formula & space group & case & method & remark & result & measured \\
\hline
CuCdZnO3 & Imm2 & - & DFT (PBE) & - & average volume per atom 13.2 Å3/atom & - \\
Au2SiP2 & Cmcm & - & DFT (PBE) & - & density ρ 8.058 g/cm³; mean nearest-neighbour (NN) spacing 2.309 Å; length of lattice vector a 3.152 Å; lattice parameter b 11.29 Å; lattice parameter c 11.21 Å; average nearest-neighbor distance at the 9-coordinate Si site 3.197 Å & - \\
CaMg2Sb2 & P-3m1 & -1% axial strain in the [11-20] direction & DFT (PBE) & - & εs 17.5 & - \\
Cs6Ni2O5 & C2/m & - & PBE+U & - & average volume per atom 26.1 Å3/atom & - \\
ZrMoN2 & P-6m2 & -0.75% biaxial strain parallel to (0001) & PET-MAD-S 1.6 (machine-learned potential) & - & E_strain 2.078 meV atom⁻¹; mean in-plane stress σ∥ (positive = tensile) -4.014 GPa & - \\
MnCoNi4Al4 & P4mm & - & DFT (PBE) & - & length of lattice vector a 2.898 Å; lattice parameter c 14.38 Å; density ρ 6.281 g/cm³; mean nearest-neighbour (NN) spacing 2.493 Å; shortest bond length from Mn to its first coordination sphere 2.475 Å; maximum first-shell bond length around manganese 2.898 Å & - \\
MnSbSe2I & C2/m & no spin & DFT (LDA) & - & total energy relative to the ferromagnetically initialized calculation 692.2 meV per Mn atom & - \\
wurtzite GaP & P63mc & +2.4% uniaxial strain along [11-20], other dimensions held & PW91 & - & electron band mass 0.18 m_e & unstrained GaP (F-43m): electron mass 0.254 m_e \\
Ta3CP2 & R32 & - & BLYP & - & N(E) within ~0.2 eV of EF 0.717 states/eV per atom & - \\
HfZrF8 & C222 & - & PBE+D3(BJ) & doubtful & electron band mass 4.85 m_e & - \\
SnSi3C2Ge2 & Cm & - & DFT (PBE) & - & average volume per atom 16.9 Å3/atom & - \\
Ta4WN4Cl4 & P3m1 & - & rev-vdW-DF2 & - & E_f -0.53 eV/atom & - \\
HfNbC2 & P4/mmm & - & PET-OMat-S (machine-learned potential) & - & bulk elastic modulus 258 GPa & - \\
L12 Fe3Ni & - & - & DFT (PBEsol) & - & E_f 0.06 eV/atom & - \\
Hf3GeO8 & P-43m & -1% biaxial strain parallel to (111) & DFT (PBE) & - & length of lattice vector a 5.046 Å; density ρ 9.518 g/cm³; mean nearest-neighbour (NN) spacing 1.961 Å; shortest bond length from Hf to its first coordination sphere 2.067 Å; maximum first-shell bond length around hafnium 2.388 Å; relative change in the (111) interplanar spacing 1.116 % & - \\
CuAl3 & C2/m & +2.4% uniaxial strain along [100] & DFT (r2SCAN) & - & average volume per atom 14.8 Å3/atom & - \\